PBEsol gives β-K2SO4-type Ba2SiO4 (at 1.5 gigapascals) a maximum first-shell O–neighbour separation r_max of 1.653 Å and a relative volume change of -1.847 %.

r2SCAN predicts that MgCd2Zn3O6 (space group Cm, no. 8) (at 5 gigapascals) has a maximum first-shell O–neighbour separation r_max of 2.190 Å and a relative volume change of -3.524 %.

r2SCAN gives TiV3O8 (space group P2/m, no. 10) (at 5 gigapascals) a maximum first-shell O–neighbour separation r_max of 1.983 Å and a relative volume change of -1.980 %.

PBEsol predicts that In2SiGeO7 (space group Cm, no. 8) (+1.6% [001] uniaxial strain) has a maximum first-shell O–neighbour separation r_max of 1.764 Å and a strain averaged over the two transverse directions of -0.544 %.

PBE gives ordered Mg0.125Zn0.875O (space group Pm, no. 6) (+1.6% isotropic strain within the (010) plane) a maximum first-shell O–neighbour separation r_max of 2.029 Å and a lattice strain Δd/d_0 of the (010) planes of -1.584 %.

PBE predicts that ordered Cd0.5Zn0.5O (space group Cm, no. 8) (-0.5% [010] uniaxial strain) has a maximum first-shell O–neighbour separation r_max of 2.225 Å and a strain averaged over the two transverse directions of 0.180 %.

PBE predicts that Cs2PbO3 (space group Cmc21) (+2% uniaxial strain along [001]) has a maximum first-shell O–neighbour separation r_max of 2.238 Å and a strain averaged over the two transverse directions of -0.442 %.

PBE gives TiNbO4 (space group Cmmm, no. 65) (+2% [001] uniaxial strain) a maximum first-shell O–neighbour separation r_max of 2.045 Å and a strain averaged over the two transverse directions of -0.648 %.